Computed values

| Crystal | Symmetry | Case | Functional | Remark | Distance from Ta to As (the 4 nearest As) [Å] |
|---|---|---|---|---|---|
| zinc blende GaAs | #216 | substitutional Ta on the Ga site, charge state +1, 1 unpaired electron | hybrid DFT (HSE06) | from a small supercell, whose images affect the defect strongly; rough, as its distortion may be an artifact of one k-point | 2.50 |